Computed values

RhPt6Cu2 [#136] was studied in r²SCAN, where its imaginary part of the interband dielectric function at 0.5 eV equals 163, its imaginary part of the interband dielectric function at 0.75 eV equals 129, its imaginary part of the interband dielectric function at 1 eV equals 111, its imaginary part of the interband dielectric function at 1.25 eV equals 66, its imaginary part of the interband dielectric function at 1.5 eV equals 44 and its imaginary part of the interband dielectric function at 2 eV equals 26.